## Ru (P63/mmc), interstitial F at the coherent twin boundary on (10-11)
PBEsol on r2SCAN geometries results
remark: not checked against measurements
minimum segregation energy over the fault sites (E_seg < 0 when bound): -1.333 eV

## V_O in a-In-Ga-Zn-O (In:Ga:Zn = 2:3:1), 174-atom sample no. 3, Fermi level at the conduction band minimum, against ½O2
DFT-HSE06 results
remark: a learned potential made the glass; not checked against measurements
E_f at the most stable site (q = +2): 2.20 eV
E_f at the most stable site (q = 0): 2.35 eV

## near-interface O vacancy at Al2O3 on cation-terminated In0.5Ga0.5As(001), 0.1 Å into the In0.5Ga0.5As from interface 1, the upper cation-terminated (001) face of In0.5Ga0.5As against Al2O3, total charge +2, reaction: H in the O vacancy + H on a nearby anion → the vacancy + H2
DFT-r2SCAN results
remark: one path at one site in one model; not checked against measurements
energy barrier from the initial state to the transition state: 1.36 eV

## amorphous HfO2 with 6.7 OH per nm², reaction [CH3O3S]* + HfCl4 → Cl* + [CH3O3S]HfCl3* at a full inhibitor layer of methanesulfonic acid (bound by MeSO3H + OH* → CH3SO3* + H2O; 4.2 per nm²), less one molecule per cell,, 1.19 nm² cell, gas at 10 Pa
transition-state theory on ωB97M-V//r2SCAN+rVV10 results
remark: not checked against measurements; one patch of a glass that a learned potential made; other bonds change too; the product can fall back, so it assumes a further step that takes 1 s; the reference layer relaxed to a lower form; with estimated vibrations
log10 of the net rate per site in s⁻¹ at 150 °C, ignoring competing reactions: -5.0
log10 of the net rate per site in s⁻¹ at 250 °C, ignoring competing reactions: -4.6
log10 of the net rate per site in s⁻¹ at 350 °C, ignoring competing reactions: -5.9

## a-Ga-Zn-O (Ga:Zn = 5:1) containing an H_i defect, charge -1, with H bonded to Ga at 1.58 Å, Zn at 1.85 Å, and 2.45 Å from the nearest O
DFT-r2SCAN results
remark: a learned potential made the glass; this method's wavenumbers just missed their lab check
highest hydrogen mode frequency, harmonic: 1878 1/cm
Bader net charge on hydrogen: -0.42 e

## amorphous InGaZnO4 quenched at 3 K/ps, O atom (bonded to 1 In, 1 Ga and 1 Zn; 3.12 Å from the defect) at an O vacancy (charge +2; the missing O was bonded to 3 Ga; nearest metals Ga at 1.7 Å, Ga at 2.1 Å, Ga at 2.7 Å, Ga at 2.7 Å and In at 3.3 Å)
LAK on r2SCAN geometries results
remark: such values missed their lab check; a learned potential made the glass; includes a lasting rearrangement of the glass
electric quadrupole coupling constant C_Q of the O-17 nucleus: 5.09 MHz

## the reaction SiH2F* → SiHF* + H* on Mo(111)
RPBE//rev-vdW-DF2 results
reaction barrier measured from the adsorbed reactant: 0.30 eV

## Al2O3 in non-crystalline form, reaction Al-O + HBr → Al-Br + H-O of one molecule with one Al-O bond, at one 1.74 Å bond picked as typical, with the attacked Al bonded to 4 O, and the leaving O to 3 Al at angles of 114° and 116° to the bond
r2SCAN+rVV10 results
remark: a learned potential made the glass; other bonds change too; the highest of 2 saddles; the attacked bond doesn't fully break; a higher saddle may lie on the way; the search may have missed a lower form
zero-point energy correction to the transition-state energy relative to the free gas and the empty glass: 0.01 eV

## amorphous Ga-Zn oxide (Ga:Zn = 2:1), Ga atom (bonded to 4 O; 3.14 Å from the defect) at an O vacancy holding one H (charge -1; as H on metal; the missing O was bonded to 2 Ga and 1 Zn; nearest metals Ga at 1.3 Å, Ga at 2.0 Å, Zn at 2.1 Å, Ga at 3.1 Å and Ga at 3.3 Å)
DFT-r2SCAN results
remark: such values missed their lab check; a learned potential made the glass; metals trap two of the electrons, and in HSE06 such forms are almost never as stable as charge +1
quadrupole interaction constant C_Q of the ⁷¹Ga nucleus: -8.3 MHz
electric field gradient asymmetry parameter: 0.12

## dissociation of adsorbed (CH3)2NNH2 into adsorbed CH3N(CH2)NH2 and H on Rh(111)
RPBE//rev-vdW-DF2 results
remark: not checked against measurements
reaction energy relative to isolated adsorbed species, without coadsorbate interactions: -0.10 eV

## gas-phase elimination of atomic bromine from NbOBr⁺ yielding NbO⁺
ωB97M-V//ωB97X-D3(BJ) results
remark: not checked against measurements
reaction energy for dissociation at 0 K: 3.01 eV

## (001)-oriented anatase TiO2 after surface hydroxylation (4.7 × 10¹⁴ terminal OH groups/cm²), Ti atom (in Cl3Ti; bonded to 3 Cl, and to 2 O of the surface) of the adsorbed product of the step O-H* + TiCl4 → O-TiCl3* + HCl, coverage 0.78 per nm²
r2SCAN ΔSCF on r2SCAN+rVV10 geometries results
remark: its lab check passed, but had no case like this; the real surface's full reconstruction is left out; the product may have lower forms; less sure, as electrons probably drifted into a level that the hole pulls down; less sure for a transition metal in a compound
Ti 2p3/2 CLS relative to the substrate component: -0.12 eV
final-state relaxation term in BE(Ti 2p3/2) − BE(substrate Ti 2p3/2): 0.28 eV

## the reaction Al(N(CH3)2)2* → Al(N(CH3)2)* + N(CH3)2* on Al/Ir-terminated IrAl(110)
harmonic transition-state theory on optB88-vdW//rev-vdW-DF2 results
remark: the same calculation in rev-vdW-DF2 missed its lab check on barriers
log10 kf(200 °C) in s⁻¹: 3.1
log10 kf(300 °C) in s⁻¹: 5.1
log10 kf(400 °C) in s⁻¹: 6.4
log10 kb (s⁻¹ per site, unit coverages) at 300 °C: 9.3

## gas-phase ion-pair formation e⁻ + SiMe3(OCH2CF3) → SiMe2(OCH2CF3)⁺ (rearranged) + CH3⁻ + e⁻
ωB97M-V//ωB97X-D3(BJ) results
remark: not checked against measurements
0 K thermochemical limit for the reaction: 9.82 eV

## In-Ga-Zn oxide (amorphous, 2:2:1 metal atomic ratio), Ga atom (bonded to 4 O; 3.41 Å from the defect) at interstitial H (charge +1; as a hydroxyl; nearest metals Ga at 2.4 Å, Zn at 2.5 Å, Ga at 2.5 Å, Ga at 2.8 Å and In at 2.9 Å)
LAK on r2SCAN geometries results
remark: such values missed their lab check; a learned potential made the glass; includes a lasting rearrangement of the glass
quadrupole interaction constant C_Q of the ⁷¹Ga nucleus: -14.4 MHz

## In-Ga-Zn oxide (amorphous, 3:1:1 metal atomic ratio), In atom (bonded to 5 O; 3.89 Å from the defect) at interstitial H (charge +1; as a hydroxyl; nearest metals In at 2.6 Å, In at 2.7 Å, Zn at 2.9 Å, In at 2.9 Å and In at 3.1 Å)
DFT-r2SCAN results
remark: not checked against measurements; a learned potential made the glass; without the cell's charged background, about 0.2 eV higher per unit of positive charge; with the core hole its sign may differ
initial-state indium 1s core-electron binding energy minus its mean value in the film without defects: 0.21 eV
initial-state indium 1s core-electron binding energy minus that of the same atom without the defect: 0.11 eV

## free pair of neutral lithium and neon atoms, lowest electronic state found, positive if the Ne end is positive
scalar-relativistic r2SCAN results
electric dipole moment at an internuclear distance of 0.05 Å: -0.01 D
electric dipole moment at an internuclear distance of 0.07 Å: 0.11 D
electric dipole moment at an internuclear distance of 0.1 Å: 0.45 D
electric dipole moment at an internuclear distance of 0.125 Å: 0.55 D
electric dipole moment at an internuclear distance of 0.15 Å: 0.36 D
electric dipole moment at an internuclear distance of 0.2 Å: -0.28 D

## bare W(110), reaction SiH2I2 → SiH2I* + I* at a full inhibitor layer of (dimethylamino)trimethylsilane (bound by SiMe3(NMe2) → SiC5H14N* + ½ H2; 2.0 per nm²), less one molecule per cell,, 1.48 nm² cell, gas at 10 Pa
transition-state theory on rev-vdW-DF2//r2SCAN+rVV10 results
remark: not checked against measurements; an upper limit; with estimated vibrations
log10 of the probability of reaction per gas-surface collision at 400 °C: 0.0

## complexation of [Zr(OH)4(H2O)2] by Cl⁻ in water that consumes H⁺ and yields [ZrCl(OH)3(H2O)2] plus H2O
PBE0-D3(BJ)/SMD//B3LYP-D4 with no outer waters and a literature proton hydration energy results
remark: not checked against measurements, and ωB97M-V/SMD's mean absolute error on binding constants is 8.1 log units
log10 equilibrium constant (25 °C): 12.9

## free pair of neutral nitrogen and oxygen atoms, lowest electronic state found, relative to the separate atoms
scalar-relativistic CCSD(T) results
remark: not checked against measurements
pair potential V(r) at r = 0.25 Å: 866.3 eV
pair potential V(r) at r = 0.3 Å: 600.7 eV
pair potential V(r) at r = 0.35 Å: 429.4 eV
pair potential V(r) at r = 0.4 Å: 304.4 eV
pair potential V(r) at r = 0.45 Å: 213.5 eV
pair potential V(r) at r = 0.5 Å: 148.2 eV

## Gd-doped monoclinic Hf0.5Zr0.5O2 (P21/c) with Gd on 6.25% of cation sites and charge-compensating vacancies on 1.56% of O sites, clamped to the polar phase's (001) plane at +3% biaxial strain, in its own lowest orientation, one quasi-random Hf15Zr15Gd2O63 cell
r2SCAN+rVV10 results
density: 7.790 g/cc
effective frequency of the polar phonons: 334 1/cm

## gaseous Rh(C2H4)(CO)⁺, singlet, cation of: carbonyl(ethylene)rhodium
r2SCAN-D4//ωB97X-D3(BJ) results
remark: a ground state's spin is unsure
E(triplet) − E(singlet): 0.44 eV

## surface reaction CH3N(CH3)CHO(ads) + O(ads) → CH3N(CH3)CO(ads) + OH(ads) on Cu(111)
RPBE//rev-vdW-DF2 results
activation barrier with respect to the separately adsorbed reactants: 0.88 eV

## WO3 (P21/c), Fe on W's site
DD-RSH-CAM results
remark: this charge state isn't settled
nearest-neighbor Fe-O distance (charge state -3): 1.90 Å
Fe displacement from the ideal lattice site, charge state -3: 0.08 Å
nearest-neighbor Fe-O distance (charge state -5): 1.86 Å
Fe displacement from the ideal lattice site, charge state -5: 0.12 Å